Computed values

formula  case  functional  remark  Zn 2p3/2 binding energy (referenced to the vacuum level of the adsorbate-free surface, calibrated to one measured line) [eV]
hydroxylated wurtzite ZnO(0001), with 5.6 bridging OH per nm²  surface Zn atom (bonded to 3 O, and to C of the adsorbate; 1.1 Å below the adsorbate-free surface's top heavy atom) beside intact adsorbed C2H4, coverage 0.92 per nm²  r²SCAN ΔSCF on r²SCAN+rVV10 geometries  the slab has an unscreened polarization field; the slab's own field lowers the top's lines by roughly 0.2 eV against the substrate's; its calibration, in a metal, may not carry over; a bond of the surface opens  1023.70